ordered In<sub>0.6</sub>Al<sub>0.4</sub>P (I-4m2, No. 119) / PET-OMAD-S (machine-learned potential) / B<sub>0</sub>: 72 GPa
In<sub>2</sub>Ga<sub>3</sub>BAl<sub>2</sub>P<sub>8</sub> (Pm, No. 6) / PET-MAD-S 1.6 (machine-learned potential) / B<sub>0</sub>: 81 GPa
BiSbBr<sub>6</sub> (C2, No. 5) / SevenNet-0+D3(BJ) (machine-learned potential) / B<sub>0</sub>: 10 GPa
Al<sub>6</sub>As<sub>2</sub>PSb<sub>3</sub> (Cm, No. 8) / SevenNet-l3i5 (machine-learned potential) / B<sub>0</sub>: 57 GPa
Y<sub>3</sub>GaO<sub>6</sub> (R3, No. 146) / PBEsol / B<sub>0</sub>: 152 GPa
Al<sub>2</sub>NP (R3m, No. 160) / LDA / B<sub>0</sub>: 118 GPa
PtAu (P4/mmm) / PET-OMAD-S (machine-learned potential) / B<sub>0</sub>: 218 GPa
AgAu (P4/mmm, No. 123) / PBEsol (remark: doubtful) / B<sub>0</sub>: 147 GPa
FeNi<sub>4</sub> (C2/m, No. 12) / EAM (force field) / B<sub>0</sub>: 204 GPa
ordered LiZnAs<sub>0.75</sub>P<sub>0.25</sub> (P-43m, No. 215) / LDA / B<sub>0</sub>: 75 GPa
Sc<sub>2</sub>PBrCl<sub>2</sub> (P4/mmm, No. 123) / PET-MAD-S 1.6 (machine-learned potential) / B<sub>0</sub>: 66 GPa
Mg3Al3Cd (Cm) / PET-OMat-S (machine-learned potential) / B<sub>0</sub>: 47 GPa
Na<sub>2</sub>TeO<sub>3</sub> (P-3, No. 147) / MACE-MPA-0 (machine-learned potential) / B<sub>0</sub>: 31 GPa
LaYGeI<sub>2</sub> (R3m, No. 160) / LDA / B<sub>0</sub>: 28 GPa
Y<sub>2</sub>AgAuTi<sub>4</sub>O<sub>12</sub> (Pm, No. 6) / PBEsol / B<sub>0</sub>: 79 GPa
AlIn5PNAs3Sb (P1) / PET-MAD-S 1.6 (machine-learned potential) / B<sub>0</sub>: 64 GPa
ordered Ge<sub>0.5</sub>Sn<sub>0.5</sub>Si<sub>2</sub>N<sub>4</sub> (Pm, No. 6) / PET-OMat-S (machine-learned potential) / B<sub>0</sub>: 169 GPa
Sr<sub>2</sub>Pb<sub>2</sub>Bi<sub>3</sub>Cl<sub>3</sub> (Cm, No. 8) / PET-MAD-S 1.6 (machine-learned potential) / B<sub>0</sub>: 27 GPa
Pt / optB88-vdW / B<sub>0</sub>: 245 GPa; vs experimental value: bulk modulus 276.4 GPa (300 K, Vinet fit, shock compression)
LaCe<sub>2</sub>Ir<sub>9</sub> (R3m, No. 160) / PET-OMat-S (machine-learned potential) / B<sub>0</sub>: 193 GPa
ordered Sn<sub>0.25</sub>Ge<sub>0.5</sub>Si<sub>0.25</sub>O<sub>2</sub> (P-1, No. 2) / MACE-MPA-0 (machine-learned potential) / B<sub>0</sub>: 213 GPa
In9Al2GaTe3Se9 (P31m) / PET-OMAD-S+D3(BJ) (machine-learned potential) / B<sub>0</sub>: 34 GPa
TiBrCl (P4/nmm, No. 129) / PET-OMat-S+D3(BJ) (machine-learned potential) / B<sub>0</sub>: 55 GPa
ordered Sr<sub>0.5</sub>Ca<sub>0.5</sub>Cd (Fm-3m, No. 225) / MACE-MPA-0 (machine-learned potential) / B<sub>0</sub>: 26 GPa
Sn<sub>5</sub>CGe<sub>4</sub> (Imm2, No. 44) / PET-OMat-S (machine-learned potential) / B<sub>0</sub>: 52 GPa
FeCoB<sub>2</sub> (Pmn2<sub>1</sub>, No. 31) / PET-OMat-S (machine-learned potential) / B<sub>0</sub>: 276 GPa
ordered HgSe<sub>0.75</sub>S<sub>0.25</sub> (P-43m, No. 215) / LDA / B<sub>0</sub>: 60 GPa
Ca6As3BrCl2 (P31m) / PBEsol / B<sub>0</sub>: 36 GPa
ordered TaAs<sub>0.5</sub>P<sub>0.5</sub> (Imm2, No. 44) / MACE-MPA-0 (machine-learned potential) / B<sub>0</sub>: 202 GPa
ordered Na<sub>0.5</sub>Li<sub>0.5</sub>Ta<sub>0.5</sub>Nb<sub>0.5</sub>O<sub>3</sub> (R3, No. 146) / MACE-MPA-0+D3(BJ) (machine-learned potential) / B<sub>0</sub>: 111 GPa
Al3GaAs3Sb (Pm) / PBEsol / B<sub>0</sub>: 66 GPa
Mo2WO9 (Cmmm) / PBE / B<sub>0</sub>: 166 GPa